DFT results

compound & theory & remark & log10 of the rate constant for desorption in s⁻¹ at 200 °C & log10 of the rate constant for desorption in s⁻¹ at 300 °C & log10 of the rate constant for desorption in s⁻¹ at 400 °C \\
\hline
cyclo[C(CH2CH3)CH2CH2CH2CH] adsorbed on Al/Ru-terminated RuAl(110) & detailed balance with unit sticking on optB88-vdW//rev-vdW-DF2 & the same calculation in rev-vdW-DF2 missed its lab check on binding energies & 3.5 & 6.1 & 7.9 \\
AlH2(CH3) adsorbed on Al-terminated D023-ZrAl3(110) & detailed balance with unit sticking on r2SCAN+rVV10//rev-vdW-DF2 & the same calculation in rev-vdW-DF2 missed its lab check on binding energies & -7.9 & -3.5 & -0.4 \\